Simulation summary

Task: estimate the PET-OMat-S (machine-learned potential) result for Al4PAs3 (space group P3m1).
Answer: min. optical phonon freq. at Γ (imag. as negative) 60.19 cm⁻¹

Q: What does PBEsol give for a (11-20) slab of HgSbAs (space group P3m1) (d_slab = 15.8 Å)?
A: The N(E) within ~0.2 eV of EF is 0.283 states/eV per atom.

Task: estimate the SCAN+rVV10 result for the point defect Sc_In in In2GeSiO7 (space group Cm) (site fraction 1/6) (remark: doubtful: it includes the strain energy of another functional's geometry).
Answer: ΔE_sub -5.24 eV

Q: What does HSE06 give for SnInI3 (space group C2/m)?
A: The computed minimum direct energy gap is 2.109 eV.

Task: estimate the r2SCAN+D3(BJ)+SOC result for a (110) slab of Sn4AgSe5 (space group I4/m) (d_slab = 13.0 Å).
Answer: work function 4.64 eV

Q: What does HSE06 give for a (11-20) slab of NiCo4Fe (space group P3m1) (d_slab = 6.1 Å) (remark: doubtful: the cells may differ in a second way, such as a distortion that only some of them made, so their differences needn't come from the stated change)?
A: The magnetic moment per atom is 1.97 μ_B/atom.

Task: estimate the r2SCAN result for Si substituting for Bi in rock-salt LuBi (space group Fm-3m) (12.5% Si).
Answer: unit cell dimension a 6.147 Å, average bond length at the dopant site (6 nearest neighbors) 2.921 Å and relative change in volume per atom -2.882 %

Task: estimate the AM05 result for Mg2TeSe (space group P4/mmm).
Answer: computed energy band gap 0.74 eV

Task: estimate the PBEsol result for the point defect Si_Ga in Ga4Pd3Y (space group P4/mmm) (site fraction 1/16).
Answer: ΔE_sub -0.04 eV

Task: estimate the HSE06 result for a (100) slab of MnRbSe2 (space group I-4m2) (d_slab = 5.9 Å).
Answer: spin polarisation in the vicinity of the Fermi level 100 % and highest spin magnetic moment among all atomic sites 4.352 Bohr magnetons

Task: estimate the PBEsol result for the (10-10) surface of CdZn2S3 (space group P31m) (11.7 Å film).
Answer: surface energy σ 0.41 J/m²

Task: estimate the PBEsol result for Fe substituting for Ni (next to 3 Al, 1 Cu, 4 Hf and 3 Ni) in Hf2Ni3CuAl2 (space group P3m1) (16.7% Fe).
Answer: N(E) within ~0.4 eV of EF 0.622 states/eV per atom

Task: estimate the PET-OMat-S (machine-learned potential) result for RuNb8 (space group I4/mmm).
Answer: bulk modulus B 187 GPa

Measurements on undoped SiC (6H, P63mc) find a band gap of 3.03 eV (300 K).
Q: What does v2-sregTM give for the point defect Au_Si (site 3 of 3) in 6H-SiC (site fraction 1/24)?
A: The computed widest band gap in the vicinity of the Fermi level is 0.577 eV and the computed HOMO-LUMO gap is 0.000 eV.

Task: estimate the SOGGA11 result for the point defect Se_Cl (site 2 of 2) in PbCaNa2Cl6 (space group R3) (site fraction 1/18).
Answer: net magnetic moment of the simulation cell (spin only) 1 Bohr magnetons and highest spin magnetic moment among all atomic sites 0.480 Bohr magnetons

Q: What does PBEsol give for WMo4NbCN5 (space group Pm)?
A: The N(E) within ~0.4 eV of EF is 0.423 states/eV per atom and the mixing energy relative to NbW5CN5 and NbMo5CN5 in the Pm structure is -10.19 meV per atom.

Q: What does PBEsol give for the point defect Mo_Cu in chalcopyrite InCuS2 (12.5% Mo doping)?
A: The computed HOMO-LUMO gap is 0.000 eV.

Task: estimate the r2SCAN result for InNi5 (space group Cmmm).
Answer: N(E) within ~0.2 eV of EF 0.945 states/eV per atom, spin polarisation in the vicinity of the Fermi level -63.79 % and highest spin magnetic moment among all atomic sites 0.621 Bohr magnetons

Q: What does HSE06 give for the point defect Bi_Se in stannite SnCdAg2Se4 (site fraction 1/20) (remark: doubtful: the cell isn't fully relaxed)?
A: The computed widest band gap in the vicinity of the Fermi level is 0.384 eV, the computed HOMO-LUMO gap is 0.384 eV, the net magnetic moment of the simulation cell (spin only) is 1 Bohr magnetons and the highest spin magnetic moment among all atomic sites is 0.319 Bohr magnetons.

Task: estimate the TASK result for the point defect C_N (site 5 of 7) in Ti3Hf4N7 (space group R3m) (4.76% C doping).
Answer: N(E) within ~0.4 eV of EF 0.322 states/eV per atom

Task: estimate the SevenNet-0+D3(BJ) (machine-learned potential) result for Al2GaIn2P3Sb2 (space group C2).
Answer: polycrystalline longitudinal elastic wave velocity vl 4.448 km s⁻¹, vt (polycrystal) 2.181 km s⁻¹ and θD from elastic constants 248.1 K

Task: estimate the TM result for Co2CaSiP (space group I4mm).
Answer: N(E) within ~0.4 eV of EF 0.596 states/eV per atom

Q: What does optB88-vdW give for the point defect Ge_Al in AlRu2Nb (space group Fm-3m) (site fraction 1/8) (remark: doubtful: it includes the strain energy of another functional's geometry)?
A: The ΔE_sub is 1.21 eV.

Q: What does HSE06 give for the point defect F_O (3-fold site) in ZnBaO2 (space group Pnma) (site fraction 1/16)?
A: The computed widest band gap in the vicinity of the Fermi level is 3.389 eV and the computed HOMO-LUMO gap is 0.000 eV.